Calculated properties

| formula | symmetry | system | functional | remark | result |
|---|---|---|---|---|---|
| V4Ir | I4/m | - | r2SCAN | with spin-orbit coupling | formation energy ΔEcp relative to the most competing phases 41 meV per atom |
| orthorhombic GeI₃In | Pnma | - | r²SCAN+rVV10 | - | calculated density 5.26 g/cm^3; formation energy ΔEcp relative to the most competing phases 107 meV per atom; cohesive energy Ec 2.60 eV atom⁻¹ |
| cubic AsS₃Sc₃ | Pm3̄m | (1 1 1) facet | r2SCAN | - | surface energy 0.86 J m⁻² |
| rhombohedral Co₄CrFe₃ | R3̄m | - | r2SCAN | - | heat of formation -0.10 eV atom⁻¹ |